an O vacancy near the interface of monoclinic HfO2(001) on amorphous SiO2, 3.5 Å into the monoclinic HfO2 from interface 2, at a site bonded to 3 Hf; hybrid DFT (HSE06) (remark: one site in one model; this method missed its lab check); optical charge-transition level (-1 → -2) above E$_{V}$ of m-HfO$_{2}$: 6.07 eV; Franck-Condon shift in the final state of the -1 → -2 charge transition: 0.63 eV; optical charge-transition level (-2 → -1) above E$_{V}$ of m-HfO$_{2}$: 4.66 eV; Franck-Condon shift in the final state of the -2 → -1 charge transition: 0.78 eV; ΔQ between the relaxed geometries of charge states -1 and -2: 3.3 amu^½ Å